According to r²SCAN, In_Ir in orthorhombic iridium monosilicide [#62] (chemical-potential range limited by precipitation of the pure elements or by vacancies forming spontaneously, without other compounds as competing phases) (remark: not checked against measurements) has a heat of solution of bulk indium at the Ir-rich limit of 1.81 eV and a heat of solution of bulk indium at the Si-rich limit of 0.34 eV.

According to TASK, an As dangling bond (backed by two Ga and one Al) with S in place of the As near the interface of Al2O3 on As-terminated GaAs(001) (1.0 Å into the GaAs from interface 2, the lower As-terminated (001) face of GaAs against Al2O3) (remark: one site in one model; shallow levels aren't counted) has a charge state with the lowest formation energy at every Fermi level in the GaAs gap of 0.00 e.